1. Q³ α-cristobalite SiO2(101) surface (4.9 SiOH nm⁻²), band of the O-H stretch of weakly hydrogen-bonded OH bonded to Si (the lower in wavenumber of 2 such; 3 modes per cell) at the reacting site before the step O-SiMe3* + BCl3 → O-BCl2* + SiMe3Cl (earlier: SiMe3(NMe2) binds at O-H and loses NMe2 as HNMe2), 1.6 nm² surface cell: r2SCAN+rVV10 (remark: not checked against measurements) per-cell infrared absorption intensity for light polarized normal to the surface 48 km/mol